DFT results

compound  symmetry  system  functional  result
monoclinic Sc2Zr3N4 (scandium zirconium nitride)  C2/m  (40-1) surface plane  r2SCAN  work function 2.6 eV
rhombohedral Fe3SnSi (iron tin silicide)  R-3m  (0001) surface plane  r2SCAN  work function 4.7 eV
monoclinic Ca2CuGe2 (calcium copper germanide)  C2/m  -  r2SCAN  volume 21 Å³/atom
orthorhombic Ag2ZnIn2S5 (silver zinc indium sulfide)  C222_1  -  r2SCAN  density 4.74 g/cm³; energy above competing phases 14 meV/atom; cohesive energy 3.32 eV/atom
monoclinic ordered Cu2Hg0.875Cd0.125GeS4  Cm  -  r²SCANh  volume 20 Å³/atom
monoclinic Zr5NbC6 (zirconium niobium carbide)  C2/m  dilute Br impurity  r2SCAN  heat of solution of Br on C's site 1.66 eV; heat of solution of Br on C's site at saturation 3.61 eV; change of volume by one atom of Br on C's site 15.1 Å³
trigonal Zr9O2N4 (01-14) surface  P-3c1  -  PBEsol  surface energy 2.2 J/m2
VFe6Ge  P4/mmm  -  r2SCAN  density 7.92 g/cm³; energy above competing phases 48 meV/atom; cohesive energy 4.64 eV/atom; states at Fermi level 0.78 per eV per atom